| compound | system | functional | remark | E_seg relative to a substitutional site in bulk Ir (negative if bound) [eV] |
|---|---|---|---|---|
| silicon at the Σ5 (001) twist grain boundary in face-centered cubic iridium | Ir substitutional site, 1.2 Å off the boundary plane, 1 solute/0.74 nm² | DFT (r2SCAN) | this method missed its lab check | -0.76 |
| Ti at the coincidence-site interface joining Ir(111) to TiN(001) | substitution at the most compressed Ir site, coverage one solute per 1.02 nm², 16 and 11 surface cells matched, relative rotation 4.3°, TiN strained 3.6% and 0.3% | DFT (r2SCAN) | not checked against measurements; an idealized interface, with no sites tried inside the TiN | -0.04 |